{"compound": "YMnTeO6", "space_group": "C2/c", "method": "r2SCAN+U and HSE06", "optical permittivity ε_opt": 3.86, "ionic permittivity": 9.60, "refractive index n": 1.96, "refractive index anisotropy (Δn)": 0.217, "below-gap reflectance": 0.106, "electronic polarizability [Å³ per formula unit]": 13.1}